Simulation summary

Task: estimate the r2SCAN result for the LaNiIn(11-21) surface (P-62m) (no spin).
Answer: surface energy σ 0.97 J m⁻²

Task: estimate the r2SCAN result for the (100) surface of Rb4Nb9O16 (Fmm2).
Answer: surface energy σ 0.17 J m⁻²

Task: estimate the r2SCAN result for the Sc2TiWN5H(11-2) surface (P1).
Answer: surface energy σ 1.18 J m⁻²

Task: estimate the r2SCAN result for the Ga3Al4SbAs6(100) surface (Imm2).
Answer: surface energy σ 0.74 J m⁻²